First-principles data

With PET-OMat-S (machine-learned potential), we obtain for thorium nitride bromide (P4/nmm) (remark: doubtful: it relaxed to a cell whose proportions differ from the given one's by over 8%) a V/N of 24.5 Å³ per atom.

Calculations on BaCaW2O8 (I-4m2) with PET-OMAD-S (machine-learned potential) yield a V/N of 17.2 Å³ per atom.